Calculated properties

Calculations on TiFe4In in F-43m with r²SCAN yield a formation energy of -0.09 eV per atom.